Calculated properties

Within r2SCAN, Na3AgO2 (Ibam) is found to have a c-axis hole effective mass of 0.44 mₑ, an effective mass of holes in the a direction of 1.4 mₑ and a b-axis hole effective mass of 3.5 mₑ.

CoCrSbO6 (P42nm) was studied in r2SCAN+U, where its hole effective mass in the ab plane equals 7.1 mₑ and its c-axis hole effective mass equals 18 mₑ.